Calculated properties

r²SCAN on HSE06 geometries predicts that the N_O-H_i associate in polar orthorhombic HfO2 in Pca21 (charge +1, spin 1/2, on the O site with 3 Hf at a mean 2.10 Å, about C1 symmetry, nucleus: Hf with 6 O at 2.03 to 2.25 Å and 1 N at 2.22 Å, 2.22 Å from the atom with the most spin) (remark: this charge is never the stable one; the electron may be partly the host's own) has a net spin on the atom (in its Voronoi cell) of -0.006 electrons.
r²SCAN on HSE06 geometries gives the point defect Cu_Si in 3C-SiC (3C polytype, charge +1, spin 1, about C3v symmetry, nucleus: C with 3 Si at 1.89 Å and 1 Cu at 2.03 Å, 2.03 Å from the atom with the most spin) a net spin on the atom (in its Voronoi cell) of 0.045 electrons.